Computed values

Within B2GP-PLYP-D3(BJ)//ωB97X-D3(BJ), gaseous RhOI2 (name: diiodooxorhodium) (remark: not checked against measurements; spin-contaminated; probably a little low, as the bonds to iodine come out too short) is found to have a negative-ion vertical detachment energy of 4.16 eV.